Computed values

DFT (r2SCAN) predicts that a (0001) film of aluminum (about 7 Å thick) has a work function of 3.91 eV.
r2SCAN+D3(BJ) predicts that a (001) film of Cu (about 7 Å thick, with Sn for the outermost Cu) has a work function of 3.81 eV.
DFT (PBEsol) predicts that the (100) surface of Ca2Au2Pb (space group P4/mbm) (4.0 Å film) has a work function of 3.38 eV.
DFT (PBEsol) gives a Cl-for-Se substitution (Cl$_{Se}$) (6-fold site) in a sheet of bismuth selenide (under +1% of biaxial strain in its plane, 16.7% Cl) a work function of 4.46 eV.